First-principles data

Task: estimate the HSE06 result for an O vacancy near the interface of amorphous ZrO2 on amorphous Al2O3 (4.1 Å into the amorphous ZrO2 from interface 2, at a site bonded to 3 Zr) (remark: one site in one model; the glass itself may hold the carrier; not converged with the cell's size; a lower structure may be missing; this method missed its lab check).
Answer: thermodynamic transition level ε(+2/0) relative to the valence band maximum of amorphous ZrO2 4.31 eV, E_CBM(a-ZrO2) − ε(+2/0) 0.75 eV, thermodynamic transition level ε(+2/0) relative to the valence band maximum of amorphous Al2O3 3.93 eV and E_CBM(a-Al2O3) − ε(+2/0) 1.51 eV